compound  system  method  remark  Fermi contact term for ⁶⁹Ga [MHz]  axial hyperfine coupling constant b of ⁶⁹Ga (with A∥ = a + 2b) [MHz]
alpha-GaN  nearest-neighbor Va_Ga–F_N pair, charge 0, spin 1/2, about C1 symmetry, nucleus: Ga with 4 N at 1.92 to 1.95 Å, 1.92 Å from the atom with the most spin  HSE06  the isotropic part lacks core polarization  -107  1.24